Computed values

InPF6 (space group R-3) | AM05 | calculated band gap: 5.04 eV
PtS2O8 (space group C2/m) | LAK | calculated smallest direct gap: 2.473 eV
MgHg2Zn3Te6 (space group Pmm2), 4 GPa | PBEsol+D3 | volume: 28.7 Å³/atom
GaNbO4 (space group Pnc2) | MS2 (remark: doubtful) | hole mass (harmonic mean over directions): 2.135 m_e